First-principles data

bare monoclinic-phase ZrO2 (-111) substrate, Cl atom (bonded to 2 Zr of the surface) of reacted SiH2Cl2 (split into ClH2Si (on O and Zr) and Cl (on Zr)), surface coverage 0.75 nm⁻²; r²SCAN+rVV10 (remark: other products may be lower); shortest Cl–Zr bond length to the surface: 2.62 angstrom; longest Cl–Zr(surf) bond length: 3.13 angstrom; perpendicular height above the outermost heavy atom of the adsorbate-free substrate: 0.9 angstrom